* bare Ge(100), with buckled dimers (p(2×2)), C atom (in C6H18N3Sn; bonded to 3 H and N; one of 6 alike) of reacted Sn(NMe2)4 (split into C6H18N3Sn (on Ge) and C2H6N (on Ge)), coverage 0.78 per nm²: r²SCAN on r²SCAN+rVV10 geometries (remark: other products may be lower) ground-state Bader charge of C 0.25 e, q_Bader(C) with the core hole (hole charge included) -0.82 e, adsorbate Bader electron gain in the core-hole state (overstates charge transfer) 0.22, spread of initial-state C 1s binding-energy shifts over like sites (maximum minus minimum) 0.53 eV
* amorphous In-Zn oxide (In:Zn = 1:1), O atom (bonded to 3 In and 1 Zn; 3.04 Å from the defect) at an O vacancy holding one H (charge +1; as H on metal; the missing O was bonded to 1 In and 3 Zn; nearest metals Zn at 2.0 Å, In at 2.2 Å, Zn at 2.3 Å, In at 3.0 Å and Zn at 3.1 Å): LAK on r²SCAN geometries (remark: such values missed their lab check; a learned potential made the glass; includes a lasting rearrangement of the glass) ¹⁷O QCC (C_Q) 3.32 MHz
* cubic diamond (carbon), H_i-Mg_C pair, charge -1, Cs symmetry, atom: the defect's H, with 1 C and 1 Mg as neighbours: DFT (r2SCAN) (remark: may depend on the cell's size and k-points) C–H–Mg bond angle 152 degrees
* wurtzite Zn0.67Mg0.33O with Sr on 16.7% of the cation sites, stress-free, one quasi-random Zn24Mg16Sr8O48 cell: r²SCAN+rVV10 unit-cell volume per cation site 25.67 Å³, c/a ratio 1.560, mean wurtzite internal parameter u 0.3904
* initially bare Al(111), then modified (added F: 29.0 per nm²), recoil ejection of Al from the surface, kick along the outward normal to the Al atom, which has 6 Al-F and 3 Al-Al bonds to the surface and lies 0.98 Å below the highest atom, 0.83 nm² cell at 0 K: DFT (r2SCAN) mean Al–F anchoring bond length, pre-kick 1.82 angstrom, pre-kick average length of its Al-Al surface bonds 2.82 angstrom, Bader partial charge on the recoil aluminum atom before it is kicked 2.55 e, mean Bader charge ⟨q_Al⟩ of its bonding partners before the recoil 2.55 e, mean Bader charge ⟨q_F⟩ of its bonding partners before the recoil -0.86 e
* single interstitial Li atom in a-Ni55W45, relaxed from the largest voids, site-averaged: DFT (r2SCAN) (remark: a learned potential made the glass) electrons lost by Li at its resting site (Bader analysis) 0.81 e, atomic volume of Li at its relaxed site from Bader analysis 2.6 Å³, Li magnetic moment at the energy minimum 0 μB, nearest-neighbor distance of Li in the relaxed structure 2.21 angstrom
* Si–O cleavage reaction SiF3–OSn(OH)3 + F⁻ in water (tin silicate cluster model), 3 extra explicit H2O, [etchant] = 1 M, associative pathway: ωB97M-V/SMD//B3LYP-D4 (remark: this method missed its lab check; includes the metal's uptake of water; the metal may hold too few waters; forms with a further bridge, which can be much lower, were left out) reactant-complex free energy at 25 °C, referenced to the free reactants -46.7 kJ mol⁻¹, free energy of the Si–F bond-forming transition state TS1 relative to the isolated reactants at 25 °C -37.9 kJ mol⁻¹, Gibbs free energy of the first intermediate (adduct) relative to the separated reactants at 25 °C -59.6 kJ mol⁻¹, Gibbs free energy of TS2 (2 H transfers) relative to the separated reactants at 25 °C -30.9 kJ mol⁻¹, Gibbs energy ΔG of the 2nd intermediate (addition complex) relative to the infinitely separated reactants at 25 °C -54.3 kJ mol⁻¹, Gibbs energy ΔG of transition state 3 (silicon–oxygen bond formation) at 25 °C with respect to the reactants at infinite separation -39.8 kJ mol⁻¹
* vanadium(III) nitride [P-6m2], vacancy-mediated migration of Li, replacing vanadium, with a vanadium-site vacancy as its partner: DFT (r2SCAN) (remark: a structure wasn't relaxed in its final electronic state) net atomic charge of Li from Bader analysis, lowest-energy state 0.87 e, local magnetic moment on Li in the most stable configuration 0 μB, ground-state relaxation volume -2.0 Å³, nearest lithium-nitrogen separation in the lowest-energy state 2.04 angstrom, nearest lithium-vanadium separation in the lowest-energy state 2.58 angstrom
* elementary step HCOOH* → HCO* + OH* on Ru(0001) at an O precoverage of 5.9 nm⁻², slab area 1.02 × 10⁻¹⁴ cm² per cell: r²SCAN+rVV10//rev-vdW-DF2 (remark: the same calculation in rev-vdW-DF2 missed its lab check on clean surfaces' barriers; the barrier may be too high, as the path starts above the reactants' lowest state; any barrier to entering the layer is left out) energy of the activated complex relative to the reactant in the gas phase -0.32 eV
* ordered Hf0.5Zr0.5O2 [Pc], La_Hf-Ga_Hf pair, polar orthorhombic phase, Hf and Zr in alternate (001) planes, charge -1, spin 1/2, about C1 symmetry, nucleus: O with 2 Hf at 2.07 to 2.12 Å and 1 Zr at 2.15 Å, 2.62 Å from the atom with the most spin: hybrid DFT (HSE06) (remark: this charge is never the stable one) ¹⁷O HFC principal value A_ii (lowest in magnitude) -0.75 MHz, intermediate-magnitude principal value of the ¹⁷O hyperfine tensor -0.92 MHz, largest-magnitude principal value of the ¹⁷O hyperfine tensor -19.8 MHz, core-polarization contribution to the ¹⁷O isotropic hyperfine coupling constant 5.23 MHz
* low-cristobalite SiO2(101) (single-silanol coverage: 4.9 nm⁻²), band of the rock of CH3 bonded to Mo (the higher in wavenumber of 2 such; one mode per cell) at the reacting site after the step O-MoCl4* + AlMe3 → O-MoMeCl3* + AlMe2Cl (earlier: MoCl5 binds at O-H and loses Cl as HCl), computational cell 1.6 nm² in area: r²SCAN+rVV10 (remark: such values missed their lab check in r2SCAN+rVV10; the product may have lower forms) harmonic vibrational frequency 771 cm^-1, harmonic vibrational frequency upon H-to-D isotopic substitution 574 cm^-1
* Pt substituting for one Si atom in the outermost layer of the Mo/Si-terminated tetragonal MoSi2(110) surface: BEEF-vdW on rescaled rev-vdW-DF2 geometries (remark: the same calculation in rev-vdW-DF2 missed its lab check on pure metals) E_f(Pt_Si) with respect to solid Pt and Si -0.59 eV, energy of segregation from the corresponding site 4.5 Å deep to this site (negative if favorable) -2.96 eV
* 4H-carborundum, N_C-Ge_Si pair, 4H polytype, charge +1, on the Si site with 4 C at 1.89 to 1.90 Å and the C site with 4 Si at 1.88 to 1.90 Å, atom: C with 3 Si at 1.88 to 1.90 Å and 1 Ge at 1.93 Å, 1.9 Å from the defect: DFT (r2SCAN) ground-state Bader charge of C -2.44 e, defect-induced change in the Bader charge on carbon 0.33 e
* α-Al2O3 [R-3c], Hf on Al's site next to interstitial H, charge +1, spin 1/2, about C1 symmetry, nucleus: O with 4 Al at 1.88 to 2.00 Å and 1 H at 2.03 Å, 2.03 Å from the atom with the most spin, mean of 2 alike: r²SCAN on HSE06 geometries (remark: this charge is never the stable one) C_Q(¹⁷O) 1.96 MHz, Voronoi spin population of the atom 0.049 electrons
* amorphous SiO2 containing one OH for every six silicon atoms (simulated as Si36O75H6), reaction Si-O + HBr → Si-Br + H-O of one molecule with one Si-O bond, single reaction site picked for a low TS: breaking bond 1.63 Å, first shell of attacked Si 4 O, first shell of leaving O 2 Si, angle at leaving atom 136°: r²SCAN on r²SCAN+rVV10 geometries (remark: barely checked against measurements; the glass is a bond-switching model; probably about 0.2 eV too low, to judge by coupled cluster on molecules) ΔE‡ (relative to the separated gas molecule and glass) 0.99 eV, barrier height from the molecule's lowest-energy configuration adjacent to the bond 0.92 eV
* a-GaZnO (Ga:Zn = 1:1), Ga atom (bonded to 4 O; 3.61 Å from the defect) at interstitial H (charge -1; as H on metal; nearest metals Zn at 1.7 Å, Zn at 1.7 Å, Zn at 3.2 Å, Ga at 3.3 Å and Ga at 3.3 Å): LAK on r²SCAN geometries (remark: such values missed their lab check; a learned potential made the glass; usually not the lowest form at this charge) ⁷¹Ga quadrupole coupling constant (C_Q) -13.1 MHz